Computed values

crystal & space group & case & functional & remark & result \\
\hline
chalcopyrite AgGaSe2 & - & Ta substituting for Ag, 1/10 substitution & DFT (r2SCAN) & - & a-axis lattice constant 5.971 Å; c-axis lattice parameter 11.27 Å; ⟨d_NN⟩ (dopant site, 4-fold coordination) 2.484 Å; change in average atomic volume 0.959 % \\
Sc3MnS4 & Pm-3m & - & hybrid DFT (HSE06) & - & DOS within ~0.4 eV of E_F 0.298 states/eV per atom; spin polarization near E_F -37.96 %; largest on-site spin moment 4.362 μB \\
Y3MnAl3Ge2 & P-62m & - & MS0 & not the ground state & DOS within ~0.2 eV of E_F 0.446 states/eV per atom; spin polarization near E_F -23.72 %; largest on-site spin moment 2.762 μB \\
Mg4NiRhCo2Sb4 & I222, no. 23 & - & hybrid DFT (HSE06) & - & calculated band-gap energy 0.0 eV \\
La2Pt4NiGa3 & P-4m2, no. 115 & neutral Ga monovacancy (5-fold site), periodic cell with 30 atoms & hybrid DFT (HSE06) & - & DOS within ~0.4 eV of E_F 0.450 states/eV per atom \\
BaSr2In3Sn3H3 & R3 & - & hybrid DFT (HSE06) & - & ΔH_f -0.5 eV per atom \\
Pt8Cu & I4/mmm, no. 139 & - & EAM (force field) & - & second-order elastic constant C44 91.53 GPa; ν_VRH 0.381 \\
mitrofanovite Pt3Te4 & R-3m, no. 166 & Cd substituting for Pt (next to 3 Pt and 3 Te), 1/12 substitution & DFT (r2SCAN) & - & DOS within ~0.4 eV of E_F 0.326 states/eV per atom \\